{"compound": "monoclinic NbMoIr3Co3", "space_group": "Pm", "method": "PBE", "enthalpy of formation [eV/atom]": -0.30}
{"compound": "Ba2FeNbO6", "space_group": "P4/mmm", "system": "spins ferromagnetic", "method": "PBEsol", "enthalpy of formation [eV/atom]": -2.60}
{"compound": "SrCa", "space_group": "P4/mmm", "method": "r2SCAN", "enthalpy of formation [eV/atom]": 0.01}
{"compound": "ScAlN2", "space_group": "P4/mmm", "method": "SevenNet-0 (machine-learned potential)", "enthalpy of formation [eV/atom]": -1.46}
{"compound": "tetragonal ZrNbF6", "space_group": "I4/mmm", "method": "PBEsol", "enthalpy of formation [eV/atom]": -2.97}
{"compound": "orthorhombic ZnSbS", "space_group": "Pnma", "method": "LAK", "remark": "doubtful: it includes the strain energy of another functional's geometry", "enthalpy of formation [eV/atom]": -0.45}
{"compound": "hexagonal Ga2B2N3P", "space_group": "P-6m2", "method": "rev-vdW-DF2", "enthalpy of formation [eV/atom]": 1.11}
{"compound": "hexagonal ordered Pd2Si0.5Ge0.5", "space_group": "P-6m2", "method": "optB86b-vdW", "remark": "doubtful: it includes the strain energy of another functional's geometry", "enthalpy of formation [eV/atom]": -0.43}